Calculated properties

Mo [Im-3m], B-C pair (interstitial B and interstitial C), 108-site supercell, 2.87 Å apart, sharing 2 host neighbours, B beside 6 Mo, C beside 6 Mo by PBEsol on rescaled r2SCAN geometries (remark: not checked against measurements; the interaction reaches far, so further shells and periodic images may matter) -> binding energy (positive if they attract) 0.417 eV